First-principles data

The (101) face of MoSi2-type AlAu2 (12.4 Å film) was studied in DFT-HSE06, where its calculated band gap equals 0.00 eV. In the lab, bulk AlAu2 (phase not stated) shows a band gap of 0 eV (metallic, no gap). The (001) face of NiInO3 (space group Pnma) (10.2 Å film) was studied in DFT-HSE06, where its ionization energy equals 6.44 eV. An Al(Ga) center in GaRu2Y5 (space group Fmmm) (1 in 4) was studied in DFT-HSE06, where its substitution energy equals 0.52 eV. An Al(Sn) center (site 3 of 3) in Sn5SrTe6 (space group C2/m) (1 in 15) was studied in DFT-r2SCAN, where its mean distance from the doped site to its 6 nearest neighbours equals 3.015 Å. Within DFT-PBEsol, LiBa2CuP2 (space group P-6m2) is found to have a shear modulus (Hill average) of 35.55 GPa, a Young's modulus (Hill average) of 87.32 GPa, an elastic constant C11 of 104.1 GPa, an elastic constant C12 of 28.06 GPa and an elastic constant C13 of 31.99 GPa. A V(Rh)^× center (site 3 of 3) in Ni2Rh5 (space group I4/mmm) (35-atom cell) was studied in optPBE-vdW (remark: doubtful), where its net spin moment of the cell equals 5.258 μB. Ni8Co4Mn (space group C2/m) was studied in DFT-PBEsol, where its longitudinal speed of sound in a polycrystal equals 6.228 km/s, its transverse speed of sound in a polycrystal equals 3.473 km/s and its elastic Debye temperature equals 525.5 K. The (100) surface of Fe2Pt4Ni3 (space group C2/m) (7.8 Å film) was studied in DFT-r2SCAN, where its magnetic moment equals 1.19 μB per atom. A V(Fe)^× center (site 1 of 3) in AlFeSc (space group Amm2) (36-atom cell, from the pure elements) was studied in MACE-MPA-0 (machine-learned potential), where its formation energy equals 2.07 eV. Within DFT-HSE06, AlIn3O4 (space group Amm2) is found to have a formation energy of -1.69 eV per atom. AlCr7VTa3 (space group P3m1) was studied in DFT-PBEsol, where its density of states within about 0.4 eV of the Fermi level equals 0.835 states/eV per atom. The (110) face of Al3FeSc4 (space group P4/mmm) (4.5 Å film) was studied in DFT-r2SCAN, where its density of states within about 0.2 eV of the Fermi level equals 0.653 states/eV per atom. Within PET-OMAD-S (machine-learned potential), HgAg2GeTe2S2 (space group C2) is found to have a volume of 26.5 Å³ per atom. Within DFT (LDA), the (100) face of Bi2RhY (space group P4/nmm) (4.5 Å film) is found to have a density of states within about 0.2 eV of the Fermi level of 0.349 states/eV per atom. The (110) face of Pt3Mo (space group Pmmm) (9.0 Å film) was studied in DFT-r2SCAN, where its density of states within about 0.2 eV of the Fermi level equals 0.864 states/eV per atom. RuCo3Cu (space group R3m) was studied in BEEF-vdW (remark: doubtful: it includes the strain energy of another functional's geometry), where its formation energy equals 0.18 eV per atom.